Within PET-MAD-S 1.6 (machine-learned potential), TiVMoPt [F-43m, no. 216] is found to have a min. optical phonon freq. at Γ (imag. as negative) of 149.8 cm-1.
Within DFT-PBEsol, Hg2ZnSTe2 [I-4m2] is found to have a min. optical phonon freq. at Γ (imag. as negative) of 26.45 cm-1.
Within MEAM (force field), FeCo<sub>8</sub> [I4/mmm, no. 139] is found to have a min. optical phonon freq. at Γ (imag. as negative) of 160.2 cm-1.
Within PET-OMat-S (machine-learned potential), TiZnBi [I4/mmm] is found to have a min. optical phonon freq. at Γ (imag. as negative) of 55.12 cm-1.
Within DFT-PBEsol, La3FeAl3Si2 [P-62m] is found to have a min. optical phonon freq. at Γ (imag. as negative) of 86.69 cm-1.
Within DFT-PBEsol, Pd5Ni [P4/mmm] is found to have a min. optical phonon freq. at Γ (imag. as negative) of 78.71 cm-1.
Ti<sub>2</sub>Pd<sub>2</sub>GaBi [I-42d, no. 122] was studied in DFT-PBEsol, where its min. optical phonon freq. at Γ (imag. as negative) equals 78.21 cm-1.
MnFe<sub>2</sub>Ni [P-6m2, no. 187] was studied in MEAM (force field), where its min. optical phonon freq. at Γ (imag. as negative) equals 80.75 cm-1.